First-principles data

Q: What does hybrid DFT (HSE06) give for a (101) slab of chalcopyrite-type silver iron sulfide (Ag-terminated, with S beneath, from the bulk band edges)?
A: The ionization energy is 6.41 eV.